First-principles data

According to PET-MAD-S 1.6 (machine-learned potential), AuCuMg2F6 in Fm-3m (remark: doubtful: the cell and its end members may not have kept one structure) has an energy of mixing from MgAuF3 and MgCuF3 in the Pm-3m structure of 3.238 meV/atom.